DFT results

1. amorphous SiO2 surface with 4.1 OH groups per nm², band of the O-H stretch of weakly hydrogen-bonded OH bonded to Si (the lower in wavenumber of 2 such; one mode per cell) at the reacting site before the step O-H* + O-MoCl4* → (O)2MoCl3* + HCl (earlier: MoCl5 binds at O-H and loses Cl as HCl), lateral cell size 1.5 nm²: rev-vdW-DF2 (remark: one small patch, and a learned potential made the glass) mean length of the stretching bonds 0.985 Å